Cu₁₇AlP₉(411) surface (I4̄m2, tetragonal) / r2SCAN / surface energy 0.9 J/m2
Ba5Ru2O9I2 (P63/mmc) / r²SCAN+rVV10 / net magnetization 0.0 μ_B/atom
Li₄NiSn₄O₁₂ (P2₁, monoclinic) / HSE06 / calculated E_gap 2.4 eV
W₂NiRu (Pmmn, orthorhombic) / r2SCAN / mean atomic volume 14 Å³ per atom
Li₂HoYTe₄(311̄) surface (P2/m, monoclinic) / r2SCAN (remark: 4f levels left out) / ionization potential (IP) 5.1 eV
Ruddlesden-Popper distrontium titanate / HSE06 with spin-orbit coupling where it matters, over all directions / average electron effective mass 0.63 m_e
Ti4W6O25 (Cmmm) / r²SCAN+U (remark: the magnetic order is undecided) / largest atomic magnetic moment 0.13 μ_B / magnetic polarization J 0.01 T / abs((N_↑ − N_↓)/(N_↑ + N_↓)) at E_F 3 %
PbSnP4N8 (Pc) / HSE06 / calculated E_gap 3.8 eV
Ba₃PdRu₂O₉ (P6₃/mmc, hexagonal) / HSE06 / calculated minimum vertical gap between the valence and conduction bands 2.16 eV
La8Mg3AgSi8 (P4/m) / r2SCAN / bulk modulus B_0 65 GPa
Sr₂Pt₈As(010) surface (Amm2, orthorhombic), another cut / r2SCAN / E_vac − E_F 5.0 eV
Ca₂AuAs(112̄) surface (P2₁/m, monoclinic) / r2SCAN / surface energy 0.7 J/m2
CdBeSe₂ (P4₁2₁2, tetragonal) / HSE06 with spin-orbit coupling where it matters, at 300 K / density of states effective mass of holes calculated with the HSE06 hybrid functional 0.94 m_e
AlCrO₃(011̄2) surface (R3̄, rhombohedral) / r2SCAN / surface energy 1.8 J/m2
CdCl₂ (cadmium dichloride) (P3̄m1, trigonal) / r²SCAN+rVV10 / self-trapping energy for holes 0.55 eV / self-trapped hole level depth 2.13 eV
NaLiSnWN₄ (I4̄, tetragonal) / r²SCAN+rVV10 / theoretical density 5.85 g cm⁻³ / signed distance to the hull of all other phases (positive above) 107 meV atom⁻¹ / energy of cohesion 4.65 eV/atom